First-principles data

O vacancy near the Al2O3/In-terminated InAs(001) interface, 4.5 Å into the amorphous Al2O3 from interface 2, the lower cation-terminated (001) face of InAs against Al2O3, at a site bonded to 3 Al | HSE (remark: one site in one model; one charge is only metastable; includes a wider rearrangement of the stack; a nearby site is lower; a lower state of another sort isn't counted; a lower structure may be missing; this method missed its lab check) | transition level above valence band of InAs (+2/+1): 2.81 eV | transition level below conduction band of InAs (+2/+1): -2.56 eV | transition level above valence band of amorphous Al2O3 (+2/+1): 4.84 eV | transition level below conduction band of amorphous Al2O3 (+2/+1): 0.60 eV | transition level above valence band of InAs (+2/0): 1.58 eV | transition level below conduction band of InAs (+2/0): -1.34 eV
interstitial H near the interface of HfO2/SiO2 on Si(001), 2.8 Å into a-SiO2 from interface 3, where SiO2 meets HfO2 (second interface), +1 charge: 1 O neighbour(s), -1 charge: 1 Si neighbour(s) | HSE (remark: one site in one model; shallow levels aren't counted; includes a wider rearrangement of the stack; its rebonding leaves an atom further out short of a bond) | stable charge with the Fermi level at the VBM of Si: 1 e | stable charge with the Fermi level at the CBM of Si: -1 e